## clean Ge(100)-p(2×2) (buckled dimers) + 0.8 HBr/nm², recoil ejection of Br from the surface, topmost Br, bonded to 1 surface Ge atom, initial velocity along the outward normal, 1.28 nm² supercell, T = 0 K
DFT (r2SCAN) results
length of its Br-Ge bond to the surface (before the kick): 2.36 Å
Bader charge of the kicked Br (before the kick): -0.48 e